Computed values

## ZrMoN2 (Pnma)
r²SCAN results
mean Bader charge (Zr): 2.15 e
mean Bader charge (Mo): 1.17 e
mean Bader charge (N): -1.66 e

## Ba<sub>6</sub>PtRu<sub>2</sub>O<sub>12</sub>Cl<sub>2</sub> (P-3m1, trigonal)
r²SCAN results
mean Bader charge (Ba): 1.62 e
mean Bader charge (Pt): 1.50 e
mean Bader charge (Ru): 2.01 e
mean Bader charge (O): -1.13 e
mean Bader charge (Cl): -0.84 e

## Ca3Pd2Ga3Ge (P-62m)
r²SCAN results
mean Bader charge (Ca): 1.35 e
mean Bader charge (Pd): -1.25 e
mean Bader charge (Ga): -0.20 e
mean Bader charge (Ge): -0.96 e

## Ba<sub>3</sub>Pd<sub>4</sub>Au<sub>4</sub> (I-43m, cubic)
r²SCAN results
mean Bader charge (Ba): 1.36 e
mean Bader charge (Pd): -0.28 e
mean Bader charge (Au): -0.75 e